DFT results

1. AgCdCl4 [P21/c]: r2SCAN+rVV10 mean net atomic charge of Ag from Bader analysis 0.84 e, mean net atomic charge of Cd from Bader analysis 1.21 e, mean net atomic charge of Cl from Bader analysis -0.51 e
2. YAg2ScSe4 [#10]: DFT-HSE06 computed energy gap 2.1 eV